## a-SiO2 with 4.1 surface OH sites per nm², band of the O-H stretch of hydrogen-bonded OH bonded to Si (one mode per cell) at the reacting site after the step O-H* + O-MoCl4* → (O)2MoCl3* + HCl (earlier: MoCl5 binds at O-H and loses Cl as HCl), 1.5 nm² cell
rev-vdW-DF2 results
remark: such values missed their lab check in r2SCAN+rVV10; one small patch, and a learned potential made the glass; the product may have lower forms
harmonic wavenumber: 3351 cm-1

## β-Si3N4(0001) with 6.0 NH2 and 6.0 NH per nm², band of the rock of NH2 bonded to Hf and Si (mixed with the twist of NH2 bonded to Hf and Si; one mode per cell) at the reacting site before the step N-HfCl3* + NH3 → N-HfCl2(NH2)* + HCl (earlier: HfCl4 binds at N-H and loses Cl as HCl), 1.5 nm² cell
rev-vdW-DF2 results
remark: such values missed their lab check in r2SCAN+rVV10; less sure, as it couples to atoms that were held
harmonic wavenumber: 831 cm-1

## elemental silicon, complex formed by a substitutional nitrogen dopant and a hydrogen interstitial defect, charge 0, C3v symmetry, local vibrational mode: the 2nd highest of 3, 2-fold degenerate
r²SCAN results
harmonic wavenumber: 672 cm-1
harmonic wavenumber (64-site cell, one k-point): 677 cm-1
harmonic wavenumber (¹⁵N in place of ¹⁴N at the defect's N): 654 cm-1

## Ru(0001) with no preadsorbed species, band of the skeletal bend at C bonded to two C and N (mixed with the skeletal bend at CH bonded to two C and Ru; the 3rd highest in wavenumber of 3 such; one mode per cell) at the reacting site after the step aniline → NHPh* + H* (aniline dissociates at a bond to H), 1.0 nm² cell
PBEsol results
remark: such values missed their lab check in r2SCAN+rVV10; the product may have lower forms
harmonic wavenumber: 389 cm-1

## GaN(10-10) slab with a single H adsorbed on every top-layer N and a single OH on every top-layer Ga, band of the N-H stretch of weakly hydrogen-bonded NH bonded to three Ga (6 modes per cell), 1.0 nm² cell
rev-vdW-DF2 results
harmonic wavenumber (intensity-weighted mean): 3232 cm-1

## monoclinic hafnium(IV) oxide, complex formed by fluorine at the oxygen position and a hydrogen interstitial defect, charge 0, at a 3-fold site of O, C1 symmetry, local vibrational mode: the 3rd highest of 3
r²SCAN results
harmonic wavenumber: 998 cm-1

## clean AlAs(110), band of the bend of AsH bonded to three Al (the higher in wavenumber of 2 such; one mode per cell) at the reacting site after the step AsH2C(CH3)3(g) → AsHC(CH3)3* + H* (at two bonded surface atoms (bare Al and bare As)), 1.4 nm² cell
r2SCAN+rVV10 results
remark: the product may have lower forms
harmonic wavenumber: 578 cm-1
harmonic wavenumber with D in place of H: 420 cm-1

## gaseous PBr2, name: phosphorus dibromide
ωB97X-D3(BJ) results
harmonic wavenumber (mode 1 of 3 in ascending order): 135 cm-1
harmonic wavenumber (mode 2 of 3 in ascending order): 435 cm-1
harmonic wavenumber (mode 3 of 3 in ascending order): 437 cm-1

## hydroxylated (0001) surface of α-Al2O3 at a bridging OH coverage of 15.3 nm⁻², band of the O-H stretch of OH bonded to two Al (one mode per cell) at the reacting site after the step O-H* + SiH3(NSi2H6) → O-SiH3* + disilazane, 1.4 nm² cell
rev-vdW-DF2 results
remark: such values missed their lab check in r2SCAN+rVV10; the product may have lower forms
harmonic wavenumber: 3642 cm-1

## zinc-blende Si0.5Ge0.5 in No. 216, oxygen interstitial defect, an ordered alloy, charge 0, Cs symmetry, local vibrational mode: the highest of 2, mainly a stretch of Si-O
r²SCAN results
harmonic wavenumber: 1029 cm-1
harmonic wavenumber (64-site cell, one k-point): 1028 cm-1
harmonic wavenumber (¹⁸O in place of ¹⁶O at the defect's O): 984 cm-1
harmonic wavenumber (³⁰Si in place of ²⁸Si at a Si 1.61 Å from the defect's O): 1022 cm-1

## rhombohedral perovskite lanthanum aluminium oxide, complex formed by nitrogen at the oxygen position and a missing lanthanum atom, charge +2, C1 symmetry, local vibrational mode: the 3rd highest of 3 found about its light atoms
PBEsol at r2SCAN's lattice results
remark: its lab check passed, but had no case like this; the structure may be metastable in r2SCAN; further local modes may be missing
harmonic wavenumber: 857 cm-1

## gaseous CoOF2⁺, triplet, cation of: difluorooxocobalt
ωB97X-D3(BJ) results
remark: lacks the spin-orbit correction
harmonic wavenumber (mode 1 of 6 in ascending order): 75 cm-1
harmonic wavenumber (mode 2 of 6 in ascending order): 98 cm-1
harmonic wavenumber (mode 3 of 6 in ascending order): 137 cm-1
harmonic wavenumber (mode 4 of 6 in ascending order): 274 cm-1
harmonic wavenumber (mode 5 of 6 in ascending order): 737 cm-1
harmonic wavenumber (mode 6 of 6 in ascending order): 881 cm-1

## AlN(10-10) slab with a single H adsorbed on every top-layer N and a single NH2 on every top-layer Al, band of the Al-N stretch of NH2 bonded to Al (mixed with the motion of the slab's own bonds; the lower in wavenumber of 2 such; 2 modes per cell) at the reacting site before the step N-H* + MoO2Cl2 → N-MoO2Cl* + HCl, 0.9 nm² cell
PBEsol results
harmonic wavenumber (intensity-weighted mean): 693 cm-1

## gaseous BrNO⁻, doublet, in loosely held pieces, anion of: nitrosyl bromide
ωB97X-D3(BJ) results
harmonic wavenumber (mode 1 of 3 in ascending order): 79 cm-1
harmonic wavenumber (mode 2 of 3 in ascending order): 166 cm-1
harmonic wavenumber (mode 3 of 3 in ascending order): 1962 cm-1

## zinc monoselenide, complex formed by nitrogen at the selenium position and a hydrogen interstitial defect, charge 0, C3v symmetry, local vibrational mode: the 3rd highest of 4, 2-fold degenerate
r²SCAN results
harmonic wavenumber: 514 cm-1
harmonic wavenumber (64-site cell, one k-point): 514 cm-1
harmonic wavenumber (D in place of the defect's H): 478 cm-1
harmonic wavenumber (¹⁵N in place of ¹⁴N at the defect's N): 500 cm-1

## gaseous TeO2⁻, doublet, anion of: tellurium dioxide
ωB97X-D3(BJ) results
harmonic wavenumber (mode 1 of 3 in ascending order): 279 cm-1
harmonic wavenumber (mode 2 of 3 in ascending order): 812 cm-1
harmonic wavenumber (mode 3 of 3 in ascending order): 814 cm-1